Sc2RhSi3 (space group P6_3/mmc, no. 194); r²SCAN; interband part of Im ε(ω) at a photon energy of 3 eV: 16; interband part of Im ε(ω) at a photon energy of 5 eV: 11
SnSbF6 (space group Fm-3m, no. 225); r²SCAN; interband part of Im ε(ω) at a photon energy of 0.5 eV: 0.00; interband part of Im ε(ω) at a photon energy of 0.75 eV: 0.00; interband part of Im ε(ω) at a photon energy of 1 eV: 0.00; interband part of Im ε(ω) at a photon energy of 1.25 eV: 0.00; interband part of Im ε(ω) at a photon energy of 1.5 eV: 0.00; interband part of Im ε(ω) at a photon energy of 2 eV: 0.01
ZrRu3Ga2 (space group P-3m1); r²SCAN; interband part of Im ε(ω) at a photon energy of 0.5 eV: 52; interband part of Im ε(ω) at a photon energy of 0.75 eV: 28; interband part of Im ε(ω) at a photon energy of 1 eV: 17; interband part of Im ε(ω) at a photon energy of 1.25 eV: 17; interband part of Im ε(ω) at a photon energy of 1.5 eV: 16; interband part of Im ε(ω) at a photon energy of 2 eV: 17
BaCaPd8B2 (space group P6/mmm, no. 191); r²SCAN; interband part of Im ε(ω) at a photon energy of 3 eV: 11; interband part of Im ε(ω) at a photon energy of 5 eV: 4.6
ScPd5Al4 (space group P4/mmm, no. 123); r²SCAN; interband part of Im ε(ω) at a photon energy of 0.5 eV: 61; interband part of Im ε(ω) at a photon energy of 0.75 eV: 37; interband part of Im ε(ω) at a photon energy of 1 eV: 23; interband part of Im ε(ω) at a photon energy of 1.25 eV: 13; interband part of Im ε(ω) at a photon energy of 1.5 eV: 8.3; interband part of Im ε(ω) at a photon energy of 2 eV: 5.7
Tb3Au3Ga8 (space group Immm); r²SCAN; interband part of Im ε(ω) at a photon energy of 3 eV: 21; interband part of Im ε(ω) at a photon energy of 5 eV: 6.8
AuRh2Te4 (space group C2/m, no. 12); r²SCAN; interband part of Im ε(ω) at a photon energy of 3 eV: 10; interband part of Im ε(ω) at a photon energy of 5 eV: 7.2
ZrPt7 (space group I4/mmm, no. 139); r²SCAN; interband part of Im ε(ω) at a photon energy of 3 eV: 17; interband part of Im ε(ω) at a photon energy of 5 eV: 8.6
HfAu6Zn5 (space group P2/m, no. 10); r²SCAN; interband part of Im ε(ω) at a photon energy of 3 eV: 10; interband part of Im ε(ω) at a photon energy of 5 eV: 4.9
PdSn4As2 (space group C2/m, no. 12); r2SCAN+rVV10; interband part of Im ε(ω) at a photon energy of 3 eV: 17; interband part of Im ε(ω) at a photon energy of 5 eV: 7.4
TaGe2 (space group P4/nmm); r²SCAN; interband part of Im ε(ω) at a photon energy of 0.5 eV: 14; interband part of Im ε(ω) at a photon energy of 0.75 eV: 12; interband part of Im ε(ω) at a photon energy of 1 eV: 16; interband part of Im ε(ω) at a photon energy of 1.25 eV: 17; interband part of Im ε(ω) at a photon energy of 1.5 eV: 14; interband part of Im ε(ω) at a photon energy of 2 eV: 11
LuTc2 (space group P6_3/mmc, no. 194); r²SCAN; interband part of Im ε(ω) at a photon energy of 0.5 eV: 86; interband part of Im ε(ω) at a photon energy of 0.75 eV: 78; interband part of Im ε(ω) at a photon energy of 1 eV: 64; interband part of Im ε(ω) at a photon energy of 1.25 eV: 49; interband part of Im ε(ω) at a photon energy of 1.5 eV: 42; interband part of Im ε(ω) at a photon energy of 2 eV: 29
Rh2TiGa (space group I4/mmm, no. 139); r²SCAN; interband part of Im ε(ω) at a photon energy of 0.5 eV: 14; interband part of Im ε(ω) at a photon energy of 0.75 eV: 15; interband part of Im ε(ω) at a photon energy of 1 eV: 15; interband part of Im ε(ω) at a photon energy of 1.25 eV: 15; interband part of Im ε(ω) at a photon energy of 1.5 eV: 17; interband part of Im ε(ω) at a photon energy of 2 eV: 23
Ca6RhAu5 (space group Immm, no. 71); r²SCAN; interband part of Im ε(ω) at a photon energy of 0.5 eV: 18; interband part of Im ε(ω) at a photon energy of 0.75 eV: 14; interband part of Im ε(ω) at a photon energy of 1 eV: 13; interband part of Im ε(ω) at a photon energy of 1.25 eV: 16; interband part of Im ε(ω) at a photon energy of 1.5 eV: 14; interband part of Im ε(ω) at a photon energy of 2 eV: 8.9
SrAuIn6 (space group P4/mmm, no. 123); r²SCAN; interband part of Im ε(ω) at a photon energy of 3 eV: 14; interband part of Im ε(ω) at a photon energy of 5 eV: 2.5
Tl2RhBr6 (space group Fm-3m, no. 225); r2SCAN+rVV10; interband part of Im ε(ω) at a photon energy of 0.5 eV: 4.0; interband part of Im ε(ω) at a photon energy of 0.75 eV: 2.4; interband part of Im ε(ω) at a photon energy of 1 eV: 0.90; interband part of Im ε(ω) at a photon energy of 1.25 eV: 0.23; interband part of Im ε(ω) at a photon energy of 1.5 eV: 0.12; interband part of Im ε(ω) at a photon energy of 2 eV: 0.83
Mg5RuZn6 (space group Cmmm); r²SCAN; interband part of Im ε(ω) at a photon energy of 3 eV: 17; interband part of Im ε(ω) at a photon energy of 5 eV: 4.3
DyRh2B2C (space group I4/mmm); r²SCAN; interband part of Im ε(ω) at a photon energy of 0.5 eV: 22; interband part of Im ε(ω) at a photon energy of 0.75 eV: 25; interband part of Im ε(ω) at a photon energy of 1 eV: 26; interband part of Im ε(ω) at a photon energy of 1.25 eV: 22; interband part of Im ε(ω) at a photon energy of 1.5 eV: 19; interband part of Im ε(ω) at a photon energy of 2 eV: 17
Ba2RhIn2 (space group C2/m, no. 12); r²SCAN; interband part of Im ε(ω) at a photon energy of 0.5 eV: 53; interband part of Im ε(ω) at a photon energy of 0.75 eV: 41; interband part of Im ε(ω) at a photon energy of 1 eV: 25; interband part of Im ε(ω) at a photon energy of 1.25 eV: 21; interband part of Im ε(ω) at a photon energy of 1.5 eV: 19; interband part of Im ε(ω) at a photon energy of 2 eV: 13
LaYS2 (space group P4/mmm, no. 123); r²SCAN; interband part of Im ε(ω) at a photon energy of 3 eV: 1.7; interband part of Im ε(ω) at a photon energy of 5 eV: 3.8
RuZnSi4 (space group I4/mcm); r²SCAN; interband part of Im ε(ω) at a photon energy of 0.5 eV: 8.8; interband part of Im ε(ω) at a photon energy of 0.75 eV: 5.6; interband part of Im ε(ω) at a photon energy of 1 eV: 6.7; interband part of Im ε(ω) at a photon energy of 1.25 eV: 13; interband part of Im ε(ω) at a photon energy of 1.5 eV: 21; interband part of Im ε(ω) at a photon energy of 2 eV: 26
La3Pd2Pt2Ge4 (space group Immm, no. 71); r²SCAN; interband part of Im ε(ω) at a photon energy of 0.5 eV: 57; interband part of Im ε(ω) at a photon energy of 0.75 eV: 39; interband part of Im ε(ω) at a photon energy of 1 eV: 28; interband part of Im ε(ω) at a photon energy of 1.25 eV: 18; interband part of Im ε(ω) at a photon energy of 1.5 eV: 14; interband part of Im ε(ω) at a photon energy of 2 eV: 9.5
Sc6Pt5In (space group Cmmm, no. 65); r²SCAN; interband part of Im ε(ω) at a photon energy of 3 eV: 5.6; interband part of Im ε(ω) at a photon energy of 5 eV: 15
La4Rh2Zn5 (space group P2/m); r²SCAN; interband part of Im ε(ω) at a photon energy of 0.5 eV: 97; interband part of Im ε(ω) at a photon energy of 0.75 eV: 62; interband part of Im ε(ω) at a photon energy of 1 eV: 37; interband part of Im ε(ω) at a photon energy of 1.25 eV: 28; interband part of Im ε(ω) at a photon energy of 1.5 eV: 24; interband part of Im ε(ω) at a photon energy of 2 eV: 16
YAgZn4 (space group P6/mmm); r²SCAN; interband part of Im ε(ω) at a photon energy of 0.5 eV: 84; interband part of Im ε(ω) at a photon energy of 0.75 eV: 55; interband part of Im ε(ω) at a photon energy of 1 eV: 37; interband part of Im ε(ω) at a photon energy of 1.25 eV: 28; interband part of Im ε(ω) at a photon energy of 1.5 eV: 23; interband part of Im ε(ω) at a photon energy of 2 eV: 9.5
Y2Pt6Sn (space group C2/m, no. 12); r²SCAN; interband part of Im ε(ω) at a photon energy of 0.5 eV: 66; interband part of Im ε(ω) at a photon energy of 0.75 eV: 37; interband part of Im ε(ω) at a photon energy of 1 eV: 31; interband part of Im ε(ω) at a photon energy of 1.25 eV: 32; interband part of Im ε(ω) at a photon energy of 1.5 eV: 29; interband part of Im ε(ω) at a photon energy of 2 eV: 23
Ru2ZnAl3 (space group P4/mmm); r²SCAN; interband part of Im ε(ω) at a photon energy of 3 eV: 13; interband part of Im ε(ω) at a photon energy of 5 eV: 9.1
Sc4NiCu2Ag (space group R-3m, no. 166); r²SCAN; interband part of Im ε(ω) at a photon energy of 3 eV: 8.6; interband part of Im ε(ω) at a photon energy of 5 eV: 7.1
AuSn3P2 (space group I4/mmm, no. 139); r²SCAN; interband part of Im ε(ω) at a photon energy of 0.5 eV: 59; interband part of Im ε(ω) at a photon energy of 0.75 eV: 49; interband part of Im ε(ω) at a photon energy of 1 eV: 42; interband part of Im ε(ω) at a photon energy of 1.25 eV: 49; interband part of Im ε(ω) at a photon energy of 1.5 eV: 47; interband part of Im ε(ω) at a photon energy of 2 eV: 29
body-centered cubic columbium; r²SCAN; interband part of Im ε(ω) at a photon energy of 3 eV: 19; interband part of Im ε(ω) at a photon energy of 5 eV: 21
InNb4S8 (space group F-43m); r²SCAN; interband part of Im ε(ω) at a photon energy of 3 eV: 7.6; interband part of Im ε(ω) at a photon energy of 5 eV: 7.7
YPd2ZnGa2 (space group P-3m1, no. 164); r²SCAN; interband part of Im ε(ω) at a photon energy of 0.5 eV: 67; interband part of Im ε(ω) at a photon energy of 0.75 eV: 52; interband part of Im ε(ω) at a photon energy of 1 eV: 30; interband part of Im ε(ω) at a photon energy of 1.25 eV: 19; interband part of Im ε(ω) at a photon energy of 1.5 eV: 19; interband part of Im ε(ω) at a photon energy of 2 eV: 14